DFT results

[vdW-DF-cx] calcium bismuth bromide Ca3Bi2Br6 (space group R-3m): volumetric mass density = 4.54 g/cc
[DFT-r2SCAN] mercury osmium oxide Hg2Os2O7 (space group Fd-3m): net magnetic moment μ = 0.0 μB/atom
[DFT-r2SCAN] scandium iron silicide ScFeSi (space group Pnma): elastic shear modulus = 73 GPa, Young's modulus E = 179 GPa
[DFT-PBE] intermetallic RuGa3 (space group P4_2/mnm): enthalpy of formation = -0.4 eV/atom